Task: estimate the r²SCAN+rVV10 result for the band of the antisymmetric deformation of SiH3 bonded to N (2 modes per cell) at the reacting site after the step N-H* + SiH3(NiPr2) → N-SiH3* + HNiPr2 on β-Si₃N₄(0001) with 6.0 NH₂/nm² and 6.0 NH/nm² (cell area 1.5 nm²) (remark: such values missed their lab check in r2SCAN+rVV10; the product may have lower forms).
Answer: harmonic wavenumber (intensity-weighted mean) 954 cm-1 and harmonic wavenumber with D in place of H 687 cm-1

Q: What does r²SCAN+rVV10 give for the band of the symmetric C-H stretch of CH3 bonded to Si (3 modes per cell) at the reacting site after the step O-H* + SiMe3(OEt) → O-SiMe3* + EtOH on amorphous SiO₂ with 4.1 OH/nm² (cell area 1.5 nm²) (remark: such values missed their lab check in r2SCAN+rVV10; one small patch, and a learned potential made the glass; the product may have lower forms)?
A: The harmonic wavenumber (intensity-weighted mean) is 3015 cm-1, the anharmonic wavenumber (Morse estimate) is 2888 cm-1 and the harmonic wavenumber with D in place of H is 2167 cm-1.